Pd3Zn2O8 (space group C2/m, monoclinic) | MACE-MPA-0 (machine-learned potential) | GH: 37.35 GPa | aggregate Young's modulus Y (VRH): 101.7 GPa | Hill-averaged Poisson ratio: 0.362 | polycrystalline P-wave velocity: 5.239 km s⁻¹ | transverse acoustic velocity vT in polycrystalline form: 2.440 km s⁻¹ | Debye temperature ΘD from the average sound velocity: 359.6 K